Computed values

PBEsol gives the band of the Si-O stretch of O bonded to Hf and Si (mixed with the Hf-O stretch of O bonded to Hf and Si; motion of the slab's own bonds; one mode per cell) at the reacting site after the step O-HfCl3* + HCOOH → O-HfCl2(O2CH)* + HCl (earlier: HfCl4 binds at O-H and loses Cl as HCl) on alpha-cristobalite SiO2 (101) surface carrying 4.9 × 10¹⁴ single silanols/cm² (1.6 nm² cell) (remark: not checked against measurements; another conformer than in r2SCAN+rVV10; the product may have lower forms; rough, from few k-points) an infrared band strength per cell, summed over the two in-plane axes of 230 km/mol.
r2SCAN on r2SCAN+rVV10 geometries predicts that an F atom (bonded to Cl; F-Cl 1.65 Å) of intact adsorbed ClF3 on amorphous HfO2 with 6.7 F atoms/nm² (coverage 0.84 per nm²) (remark: one small patch, and a learned potential made the glass; the surface is metastable, as it has a lower form; partly dissociated, with a bond stretched by over 18%; at best metastable, as a reacted form is lower) has a ground-state Bader charge of F of -0.41 e.